MgIn [P4/mmm, #123], (100) top surface, current in that plane and perpendicular to [010], single crystal with fully diffuse surfaces by r2SCAN + a Boltzmann size-effect model (remark: not checked against measurements; its bulk resistivity comes from a calculation that missed its lab check) -> 295 K resistivity of a 5 nm-thick film 15.1 μΩ·cm, 295 K resistivity of a 10 nm-thick film 10.6 μΩ·cm, 295 K resistivity of a 20 nm-thick film 8.20 μΩ·cm
AlB2 [P6/mmm], (11-20) top surface, current along [0001], single crystal with fully diffuse surfaces by r2SCAN + a Boltzmann size-effect model (remark: not checked against measurements; its bulk resistivity comes from a calculation that missed its lab check) -> 295 K resistivity of a 5 nm-thick film 8.47 μΩ·cm, 295 K resistivity of a 10 nm-thick film 6.46 μΩ·cm, 295 K resistivity of a 20 nm-thick film 5.12 μΩ·cm
LiPt [P6̄m2, #187], (0001) top surface, current in that plane and perpendicular to [11-20], single crystal with fully diffuse surfaces by r2SCAN + a Boltzmann size-effect model (remark: not checked against measurements; its bulk resistivity comes from a calculation that missed its lab check) -> 295 K resistivity of a 5 nm-thick film 4.35 μΩ·cm, 295 K resistivity of a 10 nm-thick film 3.95 μΩ·cm, 295 K resistivity of a 20 nm-thick film 3.71 μΩ·cm
TiAl3-type TaPd₃, averaged over orientations, single crystal with fully diffuse surfaces by r2SCAN + a Boltzmann size-effect model (remark: not checked against measurements; its bulk resistivity comes from a calculation that missed its lab check) -> 295 K resistivity of a 5 nm-thick film 24.3 μΩ·cm, 295 K resistivity of a 10 nm-thick film 17.5 μΩ·cm, 295 K resistivity of a 20 nm-thick film 13.7 μΩ·cm, 295 K resistivity of a 50 nm-thick film 11.3 μΩ·cm